Computed values

We ran LAK on r2SCAN geometries on an O atom (bonded to 2 In and 1 Ga; to 3 In and 1 Ga without the defect; 2.91 Å from the defect) at interstitial H (charge -1; as a hydroxyl; nearest metals Zn at 2.4 Å, Ga at 2.6 Å, In at 2.6 Å, In at 2.9 Å and Zn at 3.2 Å) in amorphous InGaZnO₄ (a-InGaZnO₄) (remark: such values missed their lab check; a learned potential made the glass; it may ionize in a larger cell; metals trap two of the electrons, and in HSE06 such forms are almost never as stable as charge +1; includes a lasting rearrangement of the glass) and found that its quadrupole coupling C_Q of ¹⁷O is 4.01 MHz.